DFT results

## MgNiO3 (P-31c)
DFT-HSE06 results
calculated band gap: 2.83 eV